Within r2SCAN, La2Si2O7 (space group C2/m) is found to have a theoretical minimum vertical band gap of 5.171 eV. Within RPA@r2SCAN, zincblende CdO is found to have a ΔE relative to the WZ phase of 19.96 meV atom⁻¹. YSb2O4Cl (space group P4/mmm) was studied in r2SCAN, where its Debye temperature from elastic wave velocities equals 375.6 K. Within HSE06, Pb4Sn2Se5Te (space group P3m1) (pressure: 6 GPa) is found to have a theoretical band-gap energy of 0.16 eV. Within r2SCAN, Pd2CoNiSb8 (palladium cobalt nickel antimonide) (space group P-1) (-0.75% (001) biaxial strain) is found to have a theoretical band-gap energy of 0.00 eV. Within sX-LDA, Cd2InSbO6 (space group R3) is found to have a theoretical band-gap energy of 2.25 eV. Within PBEsol+DMFT, IrRu4Ag intermetallic (space group P3m1) (using the IrCo4Ag cell parameters) is found to have a largest persistent d-electron local moment in the paramagnet of 0.094 μ_B, a largest instantaneous d-shell magnetic moment of 1.559 μ_B and a quasiparticle mass renormalisation of 1.116. Within rev-vdW-DF2, Hf3PtSe8 (hafnium platinum selenide) (space group P-3m1) is found to have an E_f of -1.10 eV atom⁻¹. Within HSE06+D3(BJ), Ta2ReS6 (tantalum rhenium sulfide) (space group Cm) is found to have a cell volume per atom of 17.3 Å^3/atom. V2NbIr3 (space group P4/mmm) was studied in HSEsol (remark: without LO-TO splitting), where its highest Γ-point phonon frequency equals 320 cm⁻¹. Within mBEEF, ordered In0.5Ga0.5N (space group Cmmm) is found to have an average DOS within approximately ±0.2 eV of the Fermi level of 0.508 states/eV per atom. Within r2SCAN, K2Li2CuPdS4 (space group Cm) is found to have a ρ_calc of 3.020 g cm⁻³, an average distance from each atom to its closest neighbor of 2.509 angstrom, a lattice parameter a of 8.797 angstrom, a b lattice parameter of 3.511 angstrom, a lattice parameter c of 13.90 angstrom and a lattice parameter β (conventional cell) of 92.52 °. TlCoF6 (thallium cobalt fluoride) (space group R-3) was studied in LDA (remark: doubtful: it includes the strain energy of another functional's geometry), where its E_f equals -1.94 eV atom⁻¹. Within PBEsol, Hf2FeCo6 intermetallic (space group C2/m) (+3% (010) biaxial strain) (remark: doubtful) is found to have an E(ε) − E(0) of 20.80 meV atom⁻¹. Within MACE-MPA-0 (machine-learned potential), Sc2InO (space group R-3m) is found to have a bulk modulus of 99 GPa. Pt4CoCuAl6 intermetallic (space group I4/mmm) (-1% (001) biaxial strain) was studied in r2SCAN, where its average DOS within approximately ±0.4 eV of the Fermi level equals 0.339 states/eV per atom, its E(ε) − E(0) equals 0.992 meV atom⁻¹ and its half-trace of the in-plane stress tensor (compression negative) equals -1.260 GPa. Sc3Ru2Ga intermetallic (space group P4/mmm) (-1% (001) biaxial strain) was studied in HSE06, where its theoretical band-gap energy equals 0.00 eV. Within HISS, Sc4As3S (space group Cmmm) (using the Sc4P3S cell parameters) is found to have a theoretical band-gap energy of 0.00 eV. Within PET-OMat-S (machine-learned potential), Sc3Fe2Mn6Ni (space group R-3m) is found to have an isotropic shear modulus μ (Hill approximation) of 26.05 GPa, an E_VRH of 72.36 GPa, an elastic constant C11 of 114.3 GPa, an elastic constant C12 of 95.63 GPa, an elastic constant C13 of 93.08 GPa and an elastic constant C33 of 228.9 GPa. Sc6Ru4CuAu intermetallic (space group I4/mmm) ([100], [001] shear strain component = +4.5%) was studied in r2SCAN, where its average distance from each atom to its closest neighbor equals 2.704 angstrom, its shortest Cu–X distance (X in the first shell) equals 2.828 angstrom and its first-shell Cu bond distance (max.) equals 3.253 angstrom. TaNi7 (space group Fm-3m) was studied in BLYP, where its average DOS within approximately ±0.2 eV of the Fermi level equals 1.233 states/eV per atom, its electron spin polarization in an energy window around EF equals -23.57 % and its maximum spin magnetic moment on a single atom equals 0.295 μ_B. Ti3ZnIn2 intermetallic (space group P4/mmm) was studied in PBEsol, where its cell volume per atom equals 17.2 Å^3/atom. Within HSE06, Fe3PtNi12 (space group P4/mmm) is found to have an E_f of -0.22 eV atom⁻¹. Within PET-OMat-S (machine-learned potential), Mg3YLu2Co2Au (space group Amm2) is found to have an isotropic shear modulus μ (Hill approximation) of 27.50 GPa, an E_VRH of 72.91 GPa, a Voigt-Reuss-Hill Poisson ratio ν_VRH of 0.326, an aggregate compressional wave velocity VP of 3.757 km s⁻¹, a transverse acoustic velocity vT in polycrystalline form of 1.910 km s⁻¹ and a Debye temperature from elastic wave velocities of 233.9 K. Fe8Si (space group I4/mmm) (no spin) was studied in HSE12s, where its cell volume per atom equals 10.4 Å^3/atom. Ca2TiO4 (space group I4/mmm) was studied in PBEsol (remark: doubtful: two programs disagree under PBEsol), where its cell volume per atom equals 12.3 Å^3/atom. Within HSE06, RbKCu4Cl4I2 (space group Pm) ((100) biaxial strain, ε∥ = +4.5%, ε⊥ = 0) is found to have an electron effective mass m* of 0.38 m₀. Within r2SCAN+SOC, KYbBr3 (space group Pm-3m) (-0.75% biaxial strain in the (111) plane) is found to have an electron effective mass m* of 0.38 m₀. Ge7SSe5Te (space group R3m) was studied in PET-OMAD-S (machine-learned potential), where its E_f equals -0.22 eV atom⁻¹. HgInSbSe (space group R3m) (using the CdInSbSe cell parameters) was studied in HSE06, where its theoretical band-gap energy equals 0.00 eV. BaSrLiRuO6 (space group F-43m) was studied in HSE06, where its bulk modulus equals 98 GPa. La3Cu2Sn4 intermetallic (space group C2/m) (+1% (100) biaxial strain) was studied in r2SCAN, where its first-shell La bond distance (max.) equals 3.613 angstrom and its perpendicular strain ε⊥ along the (100) normal equals -0.788 %.